Simulation summary

1. clean GaP(110), reaction PH2C(CH3)3(g) → PHC(CH3)3* + H* (dissociative adsorption; PHC(CH3)3 goes to the Ga atom and H to the P atom) at two bonded surface atoms (bare Ga and bare P), 1.25 nm² cell: r2SCAN+rVV10 P-Ga distance at the transition state (a bond that the reaction forms) 2.37 Å, H-P distance at the transition state (a bond that the reaction forms) 1.65 Å, P-H distance at the transition state (a bond that the reaction breaks) 1.83 Å, lower bound on the transition state's imaginary frequency 799 cm-1